Simulation summary

At the WC level, B2 FeCo (Pm-3m) (remark: doubtful: it includes the strain energy of another functional's geometry) shows an energy of mixing from Fe and Co in the Im-3m structure of -98.86 meV/atom.

According to GGA-PBEsol, the (010) facet of C3 Hf2 Zr1 (Immm) (4.6 Å film) (remark: doubtful) has a work function of 3.1 eV.

According to GGA-PBE, the (111) facet of L12 TiPt3 (11.3 Å film) has a density of states within about 0.2 eV of the Fermi level of 0.449 states/eV per atom.

At the GGA-PBEsol level, a S_As center (site 4 of 5) in As5 Ga5 In1 P1 (P3m1) (1 in 15) shows a lattice constant a of 4.038 Å, a lattice constant c of 19.74 Å, a mean distance from the doped site to its 4 nearest neighbours of 2.475 Å and a change in volume per atom of 0.462 %.

At the DFT-LDA level, a neutral V_Nb center (site 1 of 2) in C2 Nb1 Si1 (P3m1) (32-atom cell, from the pure elements) shows a formation energy of 4.2 eV.

At the DFT-LDA level, a Cl_Te center (7-fold site) in La7 Pd1 Ru1 Te2 (Cm) (25% Cl) shows a lattice constant a of 18.72 Å, a lattice constant b of 3.961 Å, a lattice constant c of 9.741 Å, a mean distance from the doped site to its 7 nearest neighbours of 3.156 Å and a change in volume per atom of -2.305 %.

According to GGA-PBEsol, Hf2 O12 Si3 Ti1 (P2) has a mean distance from Ti to its 4 nearest neighbours of 1.804 Å and a mean distance from Hf to its 4 nearest neighbours of 1.960 Å.

At the HSE level, the (100) facet of ordered AlP0.4As0.6 (I-4m2) (7.9 Å film) shows an ionization potential of 6.0 eV.